Calculated properties

Formula  System  Method  Remark  Result
amorphous InGaZnO4 of low density (4.75 g/cm³)  In atom (bonded to 5 O at 2.03 to 2.31 Å), defect-free, quenched sample 7  r²SCAN  such values missed their lab check, which had only other elements; a learned potential made the glass  nuclear quadrupole interaction constant C_Q(¹¹⁵In) -408 MHz; asymmetry η_Q of the quadrupole coupling tensor 0.16
amorphous 2:1:3 indium-gallium-zinc oxide  In atom (bonded to 5 O; 2.47 Å from the defect) at an O vacancy holding two H (charge +2; as one H on metal and a hydroxyl; the missing O was bonded to 1 In and 3 Zn; nearest metals Zn at 1.7 Å, Zn at 2.2 Å, Zn at 2.2 Å, In at 2.5 Å and Zn at 3.0 Å)  r²SCAN  such values missed their lab check, which had only other elements; a learned potential made the glass  nuclear quadrupole interaction constant C_Q(¹¹⁵In) 389 MHz; asymmetry η_Q of the quadrupole coupling tensor 0.14
reaction 2 RuCl4(g) + 14 SiH3Cl(g) → Ru2Si3(s) + 11 SiCl2(g) + 21 H2(g)  -  CCSD(T) with measured sublimation enthalpies and rev-vdW-DF2's formation energy of the solid  -  298 K reaction enthalpy 0.45 eV
H3PO4-facilitated splitting of the Si–N linkage of Si(NH2)3-NH2 (a molecular model of silicon nitride) by water in aqueous media  3 further explicit waters, etchant at 1 mol/L, associative path  ωB97M-V/SMD//B3LYP-D4  this method missed its lab check; ωB97M-V's Si-N barriers are far below those from measured etch rates  gas-phase ΔE_el part of the activation Gibbs energy at 25 °C 157.2 kJ/mol; continuum solvation contribution to ΔG‡ at 25 °C -130.3 kJ/mol; ZPE contribution to ΔG‡ at 25 °C 3.6 kJ/mol; thermal enthalpy component of the free energy barrier at 25 °C -4.1 kJ/mol; −TΔS contribution to ΔG‡ at 25 °C 12.1 kJ/mol
an antiparallel bilayer of ZrSe2 sliding from AbC AcB to AbC BaC stacking  at +4% biaxial strain, sites lettered from the bottom, anions in capitals  rev-vdW-DF2  not checked against measurements  lattice constant set equal to that of the correspondingly strained monolayer 3.919 angstrom; shift in the vacuum electrostatic potential step, Δ(V_above − V_below) -94.4 mV; out-of-plane 2D switchable polarisation (magnitude of ΔP_z/2) 0.418 pC/m; 2D elastic stiffness constant C11 of the monolayer 52.2 N/m; 2D elastic stiffness constant C12 of the monolayer 5.6 N/m
bare Si(100), with buckled dimers (p(2×2)) versus amorphous Si3N4 with 4.3 NH2 and 4.3 NH per nm²  initial uptake of PCl3 with no inhibitor, precursor at 10 Pa  transition-state theory on HSE06-D3(BJ)//r²SCAN+rVV10 (no better than guessing on published processes)  r2SCAN+rVV10 missed its lab check on sticking probabilities; first steps on ideal surfaces, not a film's selectivity; one patch of a glass that a learned potential made; the slab has a lower form; this approach missed its lab check on selectivity; uptake on bare Si may be too high  log10 R_uptake(bare Si) − log10 R_uptake(Si3N4) at 400 °C 0.8; log10 R_uptake(bare Si) − log10 R_uptake(Si3N4) at 500 °C 1.2; log10 R_uptake(bare Si) − log10 R_uptake(Si3N4) at 600 °C 1.5
2L α-In2Se3 (AcBbA/BcCaB, tetrahedral sides inward)  sites lettered from the bottom, anions in capitals, in an applied vertical field D/ε0, positive upward, atoms held fixed  HSE06 on r²SCAN+rVV10 geometries  not checked against measurements  calculated band gap under an applied electric field of -2 V/nm 1.075 eV; calculated band gap under an applied electric field of 0 V/nm 1.283 eV; calculated band gap under an applied electric field of 2 V/nm 1.084 eV
Cu at the Rh(111)/β-Si3N4(0001) coincidence interface  one solute atom per 1.56 nm², matched at 25:3 surface cells, rotated by 30°, Si3N4 strained by 2% and 2%  r²SCAN  not checked against measurements; an idealized interface, with no sites tried inside the Si3N4; the host has moments that may be an artifact; may not be fully relaxed; includes a transfer of charge that parted faces wouldn't have  solute segregation energy to the free Si3N4 fracture surface relative to a substitutional site in bulk Rh (negative if bound) 0.38 eV